{"formula": "dimerized Si(100)-(2×1) slab with one Si–NH₂ and one Si–H bond per dimer (all Si–NH₂ on the same side of the row)", "case": "band of the symmetric N-H stretch of NH2 bonded to Si (the lower in wavenumber of 2 such; one mode per cell) at the reacting site after the step N-H* + MoO2Cl2 → N-MoO2Cl* + HCl, cell area 1.2 nm²", "xc": "rev-vdW-DF2", "remark": "not checked against measurements; the product may have lower forms", "per-cell infrared absorption intensity for light polarized normal to the surface [km/mol]": 2.2}
{"formula": "OH-terminated amorphous SiO₂ (4.1 OH nm⁻²)", "case": "band of the skeletal bend at N bonded to two C and Hf (mixed with the skeletal bend at Hf bonded to two N and two O; 2 modes per cell) at the reacting site after the step O-H* + O-Hf(NEtMe)3* → (O)2Hf(NEtMe)2* + HNEtMe (earlier: Hf(NEtMe)4 binds at O-H and loses NEtMe as HNEtMe), cell area 1.5 nm²", "xc": "r²SCAN+rVV10", "remark": "not checked against measurements; one small patch, and a learned potential made the glass; the product may have lower forms", "per-cell infrared absorption intensity for light polarized normal to the surface [km/mol]": 8.6}